DFT results

Zr3V3N4 in R32, No. 155
functional: r²SCAN
ΔE_f: -1.2 eV/atom

Mg2HgZnSe4 in Pmm2
functional: DFT-LDA
ΔE_f: -0.8 eV/atom

Mg3Zn2Se5 in R-3m, No. 166
functional: LAK
remark: doubtful: it includes the strain energy of another functional's geometry
ΔE_f: -1.0 eV/atom

K2NaAg3Sb2 in R-3m, No. 166
functional: GGA-PBEsol
minimum optical phonon frequency ω_min at the Γ point (imaginary modes negative): 18.48 1/cm

Mg3Y2Hf in P4/mmm, No. 123
functional: HSE
theoretical electronic band gap: 0.0 eV

Zn2Ga2Sn in P-3m1, on the lattice of Au2Ga2Sn
functional: GGA-PBEsol
c-axis resistivity scaling figure of merit (ρ_0λ): 6.630 10⁻¹⁶ Ω m²

MgScSn2 in P4/mmm
functional: HISS
B_0: 65 GPa

Hf2Zr2P in P-3m1, No. 164
functional: HSEsol
mean atomic volume: 21 A^3/atom

CdTiTa in P4/nmm
functional: r²SCAN
mean atomic volume: 19 A^3/atom

RbNaTeCl6 in P312, No. 149, -2.4% strain applied along the [1-100] axis
functional: GGA-PBEsol
E(ε) − E(0): 0.515 meV atom⁻¹
uniaxial stress (+ tensile, − compressive): -0.200 GPa

CaAuLiGe2 in I-4m2, No. 119
functional: GGA-PBEsol
ΔE_f: -0.6 eV/atom

hexagonal WSi2 in P6222, +1.6% uniaxial strain along [11-20]
functional: DFT-LDA
E(ε) − E(0): 4.113 meV atom⁻¹
uniaxial stress (+ tensile, − compressive): 6.166 GPa

CaLaAu4 in Imm2, No. 44
functional: PET-OMat-S (machine-learned potential)
remark: without LO-TO splitting
ω_max(Γ): 168 1/cm

ScAlN2 in R3m, at 8 GPa
functional: r²SCAN
unit-cell parameter a: 3.208 Å
lattice parameter c: 16.06 Å
calculated density: 3.479 g/cc
average distance from each atom to its closest neighbor: 1.921 Å
shortest Al–X distance (X in the first shell): 1.863 Å
longest Al bond length in the first coordination shell: 1.941 Å

CsKSbF6 in P3m1, No. 156
functional: HSE
ΔE_f: -2.5 eV/atom

BaGaInS4 in P4/nbm, No. 125
functional: GGA-PBEsol
mean atomic volume: 26 A^3/atom

Sr2CaSnO in P4/mmm, No. 123
functional: r²SCAN
mean atomic volume: 26 A^3/atom

hcp Au in P63/mmc
functional: HISS
remark: without LO-TO splitting
ω_max(Γ): 146 1/cm

BaTiN2 in I-42d, No. 122
functional: r²SCAN
electron band mass: 1.55 m₀

ScPd2Zn3 in P6/mmm, No. 191
functional: PET-MAD-S 1.6 (machine-learned potential)
elastic constant C44: 45.74 GPa
Hill-averaged Poisson ratio: 0.313
polycrystalline longitudinal elastic wave velocity v_l: 4.631 km/s
transverse elastic wave velocity in the polycrystal: 2.416 km/s
Debye temperature derived from elastic moduli: 319.5 K

NbOIBr2 in C2, No. 5
functional: r²SCAN+D3(BJ)
d_avg (I site to first-shell neighbours): 2.657 Å

hcp Co in P63/mmc, +4.5% shear strain between [1-100] and [0001]
functional: EAM (force field)
minimum optical phonon frequency ω_min at the Γ point (imaginary modes negative): 127.6 1/cm

Mg4N2ClI in R-3m
functional: GGA-PBEsol
electron band mass: 0.19 m₀

InGaAl2Sb3As in Cm
functional: BEEF-vdW
ΔE_f: -0.2 eV/atom

LaPdPt4 in Cmmm, No. 65, in the LaPdNi4 lattice
functional: r²SCAN
minimum optical phonon frequency ω_min at the Γ point (imaginary modes negative): -85.87 1/cm

Ir5Pt in Cmmm, No. 65
functional: HSE12s
Debye temperature derived from elastic moduli: 427.0 K

Hf2SnSSe5 in P3m1, No. 156, +0.8% strain applied along the [11-20] axis
functional: vdW-DF2
mean atomic volume: 28 A^3/atom

TiPtSSe3 in P3m1, No. 156
functional: optB88-vdW
electronic density of states near the Fermi level (within about 0.2 eV): 0.292 states/eV per atom

Y2PdCd in P4/mmm, No. 123
functional: r²SCAN
ΔE_f: -0.7 eV/atom

NiPt2Se6 in R-3
functional: OFR2
remark: doubtful: it includes the strain energy of another functional's geometry
ΔH_mix relative to NiSe2 (P-3m1) and PtSe2 (P-3m1): 12.24 meV atom⁻¹

YHfB4 in P6/mmm, No. 191
functional: PET-OMat-S (machine-learned potential)
B_0: 196 GPa

cubic cadmium monosulfide in F-43m, No. 216, +3% equibiaxial strain in (111)
functional: HSE
theoretical electronic band gap: 1.8 eV
measured: unstrained CdS (sphalerite, F-43m): band gap = 2.42 eV (298 K)